{"formula": "Ga2Cu3Ag", "sg": "P3m1, trigonal", "case": "using the AgCu3Al2 cell parameters", "xc": "PBEsol", "ρ_0 × λ (∥ c) [10⁻¹⁶ Ω m²]": 9.667}